DFT results

- Zn(N3)2 [C2]: r2SCAN meta-GGA highest LO frequency of the IR-active modes 2291 cm^-1
- orthorhombic Ca2ScGaS5 [Cmc2_1], holes: r2SCAN+SOC Seebeck coefficient at 900 K and a carrier concentration of 1e+18 cm⁻³ 730 μV K⁻¹, Seebeck coefficient at 900 K and a carrier concentration of 1e+19 cm⁻³ 532 μV K⁻¹, Seebeck coefficient at 900 K and a carrier concentration of 1e+20 cm⁻³ 336 μV K⁻¹, Seebeck coefficient at 900 K and a carrier concentration of 1e+21 cm⁻³ 160 μV K⁻¹